Calculated properties

| formula | symmetry | method | result |
|---|---|---|---|
| La2O7ScTa | Imma | HSE06 hybrid DFT | calculated Eg (direct) 5.10 eV; bandgap calculated with spin–orbit coupling (SOC) 4.99 eV; calculated lowest direct bandgap including spin-orbit interaction 4.99 eV |
| HO5VZn2 | Pnma | r2SCAN shifted to the HSE06 gap | direct absorption onset at α = 1 μm⁻¹ 4.56 eV; calculated absorption onset relative to the band gap 0.20 eV; direct absorption onset at α = 10 μm⁻¹ 4.86 eV; optical absorption coefficient for vertical transitions at a wavelength of 589 nm 0.00 per μm; ideal solar cell efficiency for a 0.5 μm thick absorber with direct absorption only 0.0 % |
| C6H9N3O5 | P-1 | r2SCAN+rVV10 | ΔHf -0.57 eV per atom |
| IrSn2Sr2 | C2/m | r2SCAN meta-GGA | mean Bader atomic volume of strontium 20.9 Å3; mean Bader atomic volume of iridium 31.6 Å3; mean Bader atomic volume of tin 34.9 Å3 |
| C11H12ClO4P | P-1 | r2SCAN + spin-orbit coupling | spin splitting ΔEVB 0.00 meV; valence-band linear Rashba/Dresselhaus spin-splitting coefficient 0.00 eV Å; SOC-induced conduction-band spin splitting 0.00 meV; SOC-induced spin-splitting parameter α (conduction band) 0.00 eV Å |
| As4Te3 | R-3m | r2SCAN+rVV10 | ΔHf 0.04 eV per atom |
| Hf4Co3Ni | R-3m | r2SCAN meta-GGA | density of states at the Fermi level with spin-orbit coupling 0.56 per eV per atom; E_coh (SOC) 5.71 eV per atom |
| Ba2PdPt2 | Immm | r2SCAN meta-GGA | average Bader charge of Ba 1.23 e; average Bader charge of Pd -0.54 e; average Bader charge of Pt -0.96 e |